DFT results

| crystal | space group | case | theory | mean atomic volume [A^3/atom] |
|---|---|---|---|---|
| WMo2S5Te | P3m1, no. 156 | biaxially strained by +1% in the (0001) plane | HSE06+D3(BJ) | 17.7 |